Crystal, System, Method, d_min(N_ads-Pt_surf) [Å]
NO on the bare platinum (111) surface, "not dissociated, surface concentration 0.94E14 cm-2", vdW-DF2, 2.14